Computed values

HSE06 hybrid DFT run on monoclinic HfO2 in P2_1/c, scandium on the hafnium site complexed with an oxygen vacancy (Sc_Hf–V_O), charge 0, spin 1/2, on the O site with 3 Hf at a mean 2.08 Å, about C1 symmetry, nucleus: Hf with 6 O at 2.04 to 2.22 Å, 3.43 Å from the atom with the most spin (remark: hardly checked against measurements for such a metal; the orbital term is left out, and may be large; the isotropic part lacks core polarization) finished: isotropic component of the ¹⁷⁷Hf hyperfine tensor = 83.4 MHz, axial part (A∥ − A_iso)/2 of the ¹⁷⁷Hf hyperfine tensor = 9.77 MHz